Simulation summary

Task: estimate the rev-vdW-DF2 result for FeCuSeTe in Pmm2 (-0.8% biaxial strain in the (001) plane).
Answer: longest Se bond length in the first coordination shell 2.421 angstrom and strain component in the direction normal to (001) 0.729 %

Task: estimate the r²SCAN+rVV10 result for Sn₂Ge₂SSe₃ in Pm (-1% biaxial strain in the (001) plane).
Answer: longest Se bond length in the first coordination shell 2.759 angstrom and strain component in the direction normal to (001) 0.527 %

Q: What does DFT (PBEsol) give for SbVSe2Te2 in P2/m (+2% biaxial strain in the (100) plane)?
A: The longest Se bond length in the first coordination shell is 2.797 angstrom and the strain component in the direction normal to (100) is -2.462 %.

Q: What does rev-vdW-DF2 give for SnGeSSe in Pm (-2% biaxial strain in the (001) plane)?
A: The longest Se bond length in the first coordination shell is 2.816 angstrom and the strain component in the direction normal to (001) is 1.028 %.